DFT results

LAK on r2SCAN geometries predicts that an In atom (bonded to 5 O; 2.67 Å from the defect) at interstitial H (charge -1; as H on metal; nearest metals In at 1.8 Å, In at 2.7 Å, In at 2.7 Å, In at 3.1 Å and In at 3.1 Å) in amorphous phase of In-Ga-Zn-O with 10:1:1 cation stoichiometry (remark: such values missed their lab check, which had only other elements; a learned potential made the glass; usually not the lowest form at this charge) has a C_Q(¹¹⁵In) of 219 MHz.
LAK on r2SCAN geometries predicts that an In atom (bonded to 4 O; to 5 O without the defect; 2.56 Å from the defect) at an O vacancy holding two H (charge 0; as two H on metals; the missing O was bonded to 3 In and 1 Zn; nearest metals In at 1.9 Å, In at 2.5 Å, In at 2.5 Å, Zn at 2.6 Å and In at 3.6 Å) in amorphous phase of In-Ga-Zn-O with 5:1:3 cation stoichiometry (remark: such values missed their lab check, which had only other elements; a learned potential made the glass) has a C_Q(¹¹⁵In) of -293 MHz.